Computed values

hybrid DFT (HSE06) predicts that interstitial O near the SiO2/Si0.5Ge0.5(001) interface, with the Si0.5Ge0.5 strained to Si (3.7 Å into the amorphous SiO2 from interface 2, bonded to 1 O + 1 Si at charge 0, bonded to 2 Si at charge -2) (remark: one site in one model; its depth differs with its charge; this method missed its lab check) has an isotropic O-17 hyperfine coupling constant of the atom with the largest spin density, charge state -1 of -48.6 MHz.